- amorphous InGaZnO4 of low density (5.24 g/cm³), O atom (bonded to 2 In and 2 Ga; 3.38 Å from the defect) at interstitial H (charge -1; as a hydroxyl; nearest metals Zn at 2.7 Å, In at 2.7 Å, Ga at 3.0 Å, Ga at 3.1 Å and In at 3.2 Å): DFT (r2SCAN) (remark: such values missed their lab check; a learned potential made the glass; metals trap two of the electrons, and in HSE06 such forms are almost never as stable as charge +1; includes a lasting rearrangement of the glass) quadrupole coupling C_Q of ¹⁷O 3.29 MHz, field-gradient asymmetry η 0.38